a CoCu₂Al₄(100) slab (space group C2/m, No. 12) (12.5 Å film) was studied in DFT-PBEsol, where its calculated band gap equals 0.00 eV.

Within r2SCAN+SOC, the (10-10) surface of Sc2Pt3Sn (space group P-3m1) (8.0 Å film) is found to have a calculated band gap of 0.00 eV.

Within vdW-DF2, the (110) surface of rutile VO2 (space group P42/mnm) (9.6 Å film) is found to have a calculated band gap of 0.00 eV. Experimentally, bulk VO2 (monoclinic) has a band gap of 0.7 eV (semiconducting phase below 67 C).

a ZrV₂B₂(100) slab (space group I4/mmm, No. 139) (10.2 Å film) was studied in mBEEF, where its calculated band gap equals 0.00 eV.

Within DFT-HSE06, ScVO₃ (space group Pnma, No. 62) is found to have a calculated band gap of 2.42 eV.

an Y₃AuZn₂(110) slab (space group P4/mmm, No. 123) (7.5 Å film) was studied in DFT-PBEsol, where its calculated band gap equals 0.00 eV.

a BeZn₃S₂Se₂(112̄0) slab (space group R3m, No. 160) (7.6 Å film) was studied in HSE03, where its calculated band gap equals 3.35 eV.

A (110) film of MgYPt2 (about 7 Å thick, with In for the outermost Mg) was studied in BEEF-vdW, where its calculated band gap equals 0.00 eV.

The (001) surface of BaIrIn2 (space group Cmcm) (4.0 Å film) was studied in DFT-HSE06, where its calculated band gap equals 0.00 eV.

VO (space group P4/nmm) was studied in DFT-HSE06, where its calculated band gap equals 0.00 eV.

a B8 barium monoxide(101̄0) slab (6.5 Å film) was studied in DFT-HSE06, where its calculated band gap equals 1.94 eV. Experimentally, bulk BaO (rocksalt, Fm-3m) has a band gap of 4.0 eV.

HgCu2SbS4 (space group Fmm2) was studied in DFT-HSE06, where its calculated band gap equals 0.00 eV.